DFT results

Q: What does LDA on r²SCAN geometries give for slip by 1/3[2-1-10] on the (0001) plane in aluminum nitride (P6_3mc) (on the shuffle plane) (remark: not checked against measurements)?
A: The γ_usf, relaxed parallel as well as perpendicular to the slip plane is 2572 mJ/m².